[DD-PBE0] interstitial H in amorphous InGaZnO4 (cooled at 270 K/ps), 168-atom sample no. 2, Fermi level at the conduction band minimum, against ½H2 (remark: a learned potential made the glass; not checked against measurements; includes a lasting rearrangement of the glass): defect formation energy at the lowest-energy site (q = -1, OH beside two trapped electrons) = -0.60 eV
[HISS] H interstitial in amorphous In-Ga-O (In:Ga = 3:1), 180-atom supercell, sample 1, EF at the CBM, referenced to ½H2 (remark: a learned potential made the glass; not checked against measurements): lowest defect formation energy over all sites, charge state +1 = -0.97 eV, E_form at the most stable site (q = -1, hydride only for q = -1) = 0.26 eV
[HISS] interstitial H in amorphous In-Zn oxide (In:Zn = 1:3), 153-atom sample no. 6, Fermi level at the conduction band minimum, against ½H2 (remark: a learned potential made the glass; not checked against measurements; includes a lasting rearrangement of the glass): defect formation energy at the lowest-energy site (q = -1, OH beside two trapped electrons) = 0.74 eV
[HSE06 (relaxed in HSE06)] oxygen vacancy in amorphous In–Ga–Zn–O (In:Ga:Zn = 2:3:1), 174-atom supercell, sample 1, EF at the CBM, referenced to ½O2 (remark: a learned potential made the glass; not checked against measurements): lowest defect formation energy over all sites, charge state +2 = 2.12 eV, lowest defect formation energy over all sites, charge state 0 = 2.49 eV
[DD-PBE0] H at an interstitial site in amorphous In-Ga-Zn oxide (In:Ga:Zn = 1:3:2 at. ratio), sample average, EF set to the CBM, μ = ½E(H2) (remark: a learned potential made the glass; not checked against measurements): lowest defect formation energy over all sites, charge state +1 = -0.25 eV, E_form at the most stable site (q = -1, hydride only for q = -1) = -0.01 eV
[hybrid DFT (HSE06)] H interstitial in amorphous In-Zn-O (In:Zn = 2:1), 168-atom supercell, sample 5, EF at the CBM, referenced to ½H2 (remark: a learned potential made the glass; not checked against measurements; the trap may ionise in a larger cell; includes a lasting rearrangement of the glass): defect formation energy at the lowest-energy site (q = -1, OH beside two trapped electrons) = 0.44 eV
[HSE06 (relaxed in HSE06)] interstitial H in amorphous In-Ga-Zn oxide (In:Ga:Zn = 1:1:2), 162-atom sample no. 2, Fermi level at the conduction band minimum, against ½H2 (remark: a learned potential made the glass; not checked against measurements; includes a lasting rearrangement of the glass): defect formation energy at the lowest-energy site (q = -1, OH beside two trapped electrons) = -0.57 eV
[DD-PBE0] H interstitial in amorphous Ga-Zn-O (Ga:Zn = 5:1), 174-atom supercell, sample 4, EF at the CBM, referenced to ½H2 (remark: a learned potential made the glass; not checked against measurements): lowest defect formation energy over all sites, charge state +1 = 0.06 eV, E_form at the most stable site (q = -1, hydride only for q = -1) = -0.26 eV
[DD-PBE0] oxygen vacancy in amorphous In–Ga–Zn–O (In:Ga:Zn = 2:1:1), 171-atom supercell, sample 4, EF at the CBM, referenced to ½O2 (remark: a learned potential made the glass; not checked against measurements): lowest defect formation energy over all sites, charge state 0 = 2.50 eV
[DFT (r2SCAN)] H at an interstitial site in amorphous In-Ga-Zn oxide (In:Ga:Zn = 1:2:1 at. ratio), 171-atom supercell, sample 2, EF at the CBM, referenced to ½H2 (remark: a learned potential made the glass; not checked against measurements): lowest defect formation energy over all sites, charge state +1 = -1.23 eV, E_form at the most stable site (q = -1, hydride only for q = -1) = 0.78 eV
[DD-PBE0] interstitial H in amorphous In-Ga-Zn oxide (In:Ga:Zn = 4:2:3), 168-atom sample no. 4, Fermi level at the conduction band minimum, against ½H2 (remark: a learned potential made the glass; not checked against measurements; includes a lasting rearrangement of the glass): defect formation energy at the lowest-energy site (q = -1, OH beside two trapped electrons) = -0.17 eV
[HSE06 (relaxed in HSE06)] an O vacancy in amorphous In-Ga oxide (In:Ga = 1:2), 180-atom sample no. 8, Fermi level at the conduction band minimum, against ½O2 (remark: a learned potential made the glass; not checked against measurements): lowest defect formation energy over all sites, charge state 0 = 2.37 eV
[HSE06 (relaxed in HSE06)] H at an interstitial site in amorphous In-Ga-Zn oxide (In:Ga:Zn = 2:2:1 at. ratio), 168-atom supercell, sample 3, EF at the CBM, referenced to ½H2 (remark: a learned potential made the glass; not checked against measurements): lowest defect formation energy over all sites, charge state +1 = -0.97 eV, E_form at the most stable site (q = -1, hydride only for q = -1) = 0.80 eV
[hybrid DFT (HSE06)] V_O in a-Ga-Zn-O (Ga:Zn = 2:1), 168-atom supercell, sample 7, EF at the CBM, referenced to ½O2 (remark: a learned potential made the glass; not checked against measurements): lowest defect formation energy over all sites, charge state 0 = 2.92 eV
[hybrid DFT (HSE06)] H_i in a-In2O3, sample average, EF set to the CBM, μ = ½E(H2) (remark: a learned potential made the glass; not checked against measurements): lowest defect formation energy over all sites, charge state +1 = -1.68 eV, E_form at the most stable site (q = -1, hydride only for q = -1) = 1.09 eV
[hybrid DFT (HSE06)] interstitial H in amorphous In-Ga-Zn oxide (In:Ga:Zn = 4:1:1), 174-atom sample no. 1, Fermi level at the conduction band minimum, against ½H2 (remark: a learned potential made the glass; not checked against measurements; includes a lasting rearrangement of the glass): defect formation energy at the lowest-energy site (q = -1, OH beside two trapped electrons) = 0.28 eV
[DD-PBE0] H interstitial in amorphous Ga-Zn-O (Ga:Zn = 1:2), 156-atom supercell, sample 5, EF at the CBM, referenced to ½H2 (remark: a learned potential made the glass; not checked against measurements; includes a lasting rearrangement of the glass): defect formation energy at the lowest-energy site (q = -1, OH beside two trapped electrons) = -0.95 eV
[DD-PBE0] H at an interstitial site in amorphous In-Ga-Zn oxide (In:Ga:Zn = 1:1:4 at. ratio), 156-atom supercell, sample 2, EF at the CBM, referenced to ½H2 (remark: a learned potential made the glass; not checked against measurements; includes a lasting rearrangement of the glass): defect formation energy at the lowest-energy site (q = -1, OH beside two trapped electrons) = -0.05 eV
[DFT (r2SCAN)] H at an interstitial site in amorphous In-Ga-Zn oxide (In:Ga:Zn = 10:1:1 at. ratio), 177-atom supercell, sample 7, EF at the CBM, referenced to ½H2 (remark: a learned potential made the glass; not checked against measurements; the trap may ionise in a larger cell; includes a lasting rearrangement of the glass): defect formation energy at the lowest-energy site (q = -1, OH beside two trapped electrons) = 0.06 eV
[DFT (r2SCAN)] interstitial H in amorphous In-Ga-Zn oxide (In:Ga:Zn = 3:2:1), 174-atom sample no. 8, Fermi level at the conduction band minimum, against ½H2 (remark: a learned potential made the glass; not checked against measurements; the trap may ionise in a larger cell; includes a lasting rearrangement of the glass): defect formation energy at the lowest-energy site (q = -1, OH beside two trapped electrons) = 0.29 eV
[HISS] H interstitial in amorphous In-Zn-O (In:Zn = 5:1), 174-atom supercell, sample 6, EF at the CBM, referenced to ½H2 (remark: a learned potential made the glass; not checked against measurements; includes a lasting rearrangement of the glass): defect formation energy at the lowest-energy site (q = -1, OH beside two trapped electrons) = 0.54 eV
[HISS] interstitial H in amorphous In-Ga oxide (In:Ga = 2:1), 180-atom sample no. 1, Fermi level at the conduction band minimum, against ½H2 (remark: a learned potential made the glass; not checked against measurements): lowest defect formation energy over all sites, charge state +1 = -0.94 eV, E_form at the most stable site (q = -1, hydride only for q = -1) = 0.69 eV, defect formation energy at the lowest-energy site (q = -1, OH beside two trapped electrons) = 0.00 eV
[hybrid DFT (HSE06)] H interstitial in amorphous In-Zn-O (In:Zn = 1:1), 162-atom supercell, sample 6, EF at the CBM, referenced to ½H2 (remark: a learned potential made the glass; not checked against measurements): lowest defect formation energy over all sites, charge state +1 = -1.21 eV, E_form at the most stable site (q = -1, hydride only for q = -1) = 0.55 eV
[DFT (r2SCAN)] H interstitial in amorphous In-Zn-O (In:Zn = 1:2), 156-atom supercell, sample 4, EF at the CBM, referenced to ½H2 (remark: a learned potential made the glass; not checked against measurements): lowest defect formation energy over all sites, charge state +1 = -1.38 eV, E_form at the most stable site (q = -1, hydride only for q = -1) = 1.12 eV
[DD-PBE0] H at an interstitial site in amorphous In-Ga-Zn oxide (In:Ga:Zn = 5:1:3 at. ratio), 168-atom supercell, sample 3, EF at the CBM, referenced to ½H2 (remark: a learned potential made the glass; not checked against measurements; includes a lasting rearrangement of the glass): defect formation energy at the lowest-energy site (q = -1, OH beside two trapped electrons) = 0.45 eV
[HSE06 (relaxed in HSE06)] an O vacancy in amorphous Ga2O3, 180-atom sample no. 6, Fermi level at the conduction band minimum, against ½O2 (remark: a learned potential made the glass; not checked against measurements; corrected for the glass's own relaxation): lowest defect formation energy over all sites, charge state +2 = 3.58 eV
[DFT (r2SCAN)] interstitial H in amorphous In-Ga-Zn oxide (In:Ga:Zn = 1:3:6), 154-atom sample no. 8, Fermi level at the conduction band minimum, against ½H2 (remark: a learned potential made the glass; not checked against measurements): lowest defect formation energy over all sites, charge state +1 = -1.08 eV, E_form at the most stable site (q = -1, hydride only for q = -1) = 0.62 eV
[HSE06 (relaxed in HSE06)] V_O in a-Ga-Zn-O (Ga:Zn = 1:5), 150-atom supercell, sample 2, EF at the CBM, referenced to ½O2 (remark: a learned potential made the glass; not checked against measurements; corrected for the glass's own relaxation): lowest defect formation energy over all sites, charge state 0 = 2.44 eV
[DFT (r2SCAN)] V_O in a-In-Ga-O (In:Ga = 1:5), 180-atom supercell, sample 1, EF at the CBM, referenced to ½O2 (remark: a learned potential made the glass; not checked against measurements): lowest defect formation energy over all sites, charge state +2 = 2.62 eV, lowest defect formation energy over all sites, charge state 0 = 3.09 eV
[DD-PBE0] oxygen vacancy in amorphous In–Ga–Zn–O (In:Ga:Zn = 3:1:2), 168-atom supercell, sample 5, EF at the CBM, referenced to ½O2 (remark: a learned potential made the glass; not checked against measurements): lowest defect formation energy over all sites, charge state +2 = 2.59 eV, lowest defect formation energy over all sites, charge state 0 = 2.43 eV
[hybrid DFT (HSE06)] oxygen vacancy in amorphous In–Ga–Zn–O (In:Ga:Zn = 2:1:2), 161-atom supercell, sample 4, EF at the CBM, referenced to ½O2 (remark: a learned potential made the glass; not checked against measurements): lowest defect formation energy over all sites, charge state 0 = 2.18 eV